Simulation summary

orthorhombic SrCaTiSnO6 (Pmmm) / r2SCAN meta-GGA (remark: doubtful: it includes the strain energy of another functional's geometry) / energy of mixing ΔE_mix (reference states: Sr2TiSnO6 and Ca2TiSnO6, both in space group P4/mmm) 1.137 meV/atom